DFT results

[DFT (PBEsol)] FeNa4O3 (space group Cc), no spin: ΔE relative to the FM-initialized calculation = 1557 meV per Fe atom
[TPSS] Ta7Fe6 (space group R-3m), no spin (remark: doubtful: it includes the strain energy of another functional's geometry): ΔE relative to the FM-initialized calculation = 93.83 meV per Fe atom